First-principles data

Calculations on Ga3 V5 (space group I-4m2, no. 119) with PBEsol yield a formation energy of -0.20 eV per atom. With PBEsol, we obtain for a neutral P vacancy in KH3Cu2P2O8F2 (space group C2/m) (36-atom cell) a calculated widest gap in the density of states around E<sub>F</sub> of 2.744 eV and a calculated HOMO-LUMO gap of 0.000 eV. With PBEsol, we obtain for a (10-11) film of AuAg4 (about 10 Å thick ({733} on the underlying cubic axes)) a vacuum work function of 4.48 eV. Calculations on TiPd7Cu4 (space group P-3m1) with r2SCAN yield a D(E) averaged from about 0.4 eV below to about 0.4 eV above E<sub>F</sub> of 0.587 states/eV per atom.